Simulation summary

Within r2SCAN+DMFT at 600 K with a fixed double counting, paramagnetic, tetragonal Ni6AlGe in #123 is found to have a paramagnet's gap by DMFT of 0.0 eV and a paramagnet's largest lasting local moment along one axis by DMFT of 0.10 μB.

Within r2SCAN+DMFT at 600 K with a fixed double counting, paramagnetic, rhombohedral Co4GaSn3 in #146 is found to have a paramagnet's gap by DMFT of 0.0 eV, a largest instantaneous local moment along one axis by DMFT of 1.39 μB and a paramagnet's largest lasting local moment along one axis by DMFT of 0.32 μB.

Within r2SCAN+DMFT at 600 K with J = 1.1 eV and a fixed double counting, paramagnetic, L21 Co2TaGa (j: 1.1, double counting: fixed, bands: r2scan, kelvin: 600) is found to have a paramagnet's gap by DMFT of 0.0 eV, a paramagnet's largest lasting local moment along one axis by DMFT of 0.52 μB and a largest instantaneous local moment along one axis by DMFT of 1.47 μB.

tetragonal Fe5CoGa2 in #115 (double counting: fixed, bands: r2scan, kelvin: 600) was studied in r2SCAN+DMFT at 600 K with a fixed double counting, paramagnetic, where its paramagnet's gap by DMFT equals 0.0 eV, its paramagnet's largest lasting local moment along one axis by DMFT equals 2.30 μB and its largest instantaneous local moment along one axis by DMFT equals 2.61 μB.